Simulation summary

[PET-OMat-S (machine-learned potential)] InAl₂Zr₆N₃ [No. 63]: transverse speed of sound in a polycrystal = 3.499 km/s, elastic Debye temperature = 450.5 K
[WC] AlPdBaSi₂ [No. 119], La replacing Ba, 1 in every 5 substituted (remark: doubtful: it includes the strain energy of another functional's geometry): substitution energy = -1.1 eV
[DD-r2SCANH] CaRbH₂F [No. 123], Ba replacing Rb, 1 in every 6 substituted (remark: doubtful): net spin moment of the cell = 0.000 μB, largest spin moment on one atom = 0.000 μB
[SevenNet-0 (machine-learned potential)] Bi₂CaO₄(110) surface [No. 12], d_slab = 13.3 Å: surface energy = 0.5 J/m²
[AM05] ordered Zr₀.₅Ti₀.₅SeTe, As replacing Te (site 4 of 4) in a sheet, 1 in every 12 substituted (remark: doubtful: it includes the strain energy of another functional's geometry): substitution energy = 0.9 eV
[LDA] Cu₃YP₂ [No. 164] (remark: doubtful: it includes the strain energy of another functional's geometry): formation energy = -0.6 eV per atom
[GGA-PBEsol] Ni₃PdN [No. 12], neutral vacant N site, 30-atom host supercell: density of states within about 0.4 eV of the Fermi level = 1.314 states/eV per atom
[HSE] TiPt3Si6 [P3m1], neutral Si vacancy (site 5 of 6), 30-atom cell: density of states within about 0.4 eV of the Fermi level = 0.312 states/eV per atom
[GGA-PBEsol] ordered Si₀.₅Ge₀.₃₇₅Sn₀.₁₂₅ [No. 35], neutral vacant Sn site, 32 atoms per supercell, pure elements as reference: formation energy = 2.6 eV
[HSE] CoRb₅TeO₂ [No. 123], Cs replacing Rb (10-fold site), 1 in every 20 substituted: computed gap between filled and empty levels = 1.855 eV, net spin moment of the cell = 8 μB, largest spin moment on one atom = 1.941 μB
[HSE] ordered BaIn₂.₅Al₁.₅ [No. 115], neutral vacant In site (site 3 of 4), 30 atoms per supercell, pure elements as reference (remark: doubtful: it includes the strain energy of another functional's geometry): formation energy = 1.3 eV
[PET-MAD-S 1.6 (machine-learned potential)] ordered HgAl₁.₅Ga₀.₅Se₂ [No. 8]: bulk modulus = 18 GPa
[GGA-PBEsol] CdS [No. 186], neutral vacant Cd site (site 1 of 2), 32-atom host supercell (remark: doubtful: the moment doesn't fit the electron count, so bands are partly filled on this k-mesh): computed widest gap near the Fermi level = 1.095 eV, computed gap between filled and empty levels = 0.000 eV [measured: undoped CdS (phase not stated): band gap = 2.5 eV (macroscopic crystal)]
[HISS+SOC] CsHSe, (100) thin film, thickness t ≈ 10 Å (ordered-cell indices), Rb substitution at the outermost Cs sites: ionization potential = 5.1 eV
[GGA-PBEsol] L10 PtCo [No. 123], Ti replacing Pt, 1 in every 16 substituted (remark: doubtful): substitution energy = -1.4 eV
[SCAN+rVV10] ordered Mg₀.₄Cd₀.₆Se₀.₄Te₀.₆(100) surface [No. 44], d_slab = 8.9 Å (remark: doubtful: the cells may differ in a second way, such as a distortion that only some of them made, so their differences needn't come from the stated change): electron affinity = 3.9 eV
[SCAN] Al₂MgSe₄ [No. 111], neutral Se antisite on the Mg site, 28 atoms per supercell, pure elements as reference (remark: doubtful: it includes the strain energy of another functional's geometry): formation energy = 4.2 eV
[MS-B86bl] InAgSe₂ [No. 166], Ru replacing Ag, 1 in every 13 substituted (remark: doubtful: it includes the strain energy of another functional's geometry): substitution energy = 0.3 eV
[r2SCAN+D3(BJ)-ATM] IrTiO₄ [No. 31] (remark: doubtful: the average over energy may be far from the value at the Fermi level itself, and can even change the other way): density of states within about 0.4 eV of the Fermi level = 0.311 states/eV per atom
[LDA] GaB₃N₂P₂ [No. 8], neutral vacant P site (next to 2 B), 32-atom host supercell: density of states within about 0.4 eV of the Fermi level = 0.150 states/eV per atom
[LDA] TaNb2Ru5 [Pbam], (100) surface, 8.1 Å film (remark: doubtful: it includes the strain energy of another functional's geometry): surface energy = 3.4 J/m²
[HSE] BeTl2SiTe4 [I-42m], (100) surface, 12.5 Å film: computed band gap = 1.0 eV
[BLYP] Ir₃La₈(0001) surface [No. 148], d_slab = 12.2 Å: density of states within about 0.2 eV of the Fermi level = 1.392 states/eV per atom
[r2SCAN+SOC] Ta4W3Mo4 [C2/m] (remark: doubtful: it includes the strain energy of another functional's geometry): formation energy = -0.1 eV per atom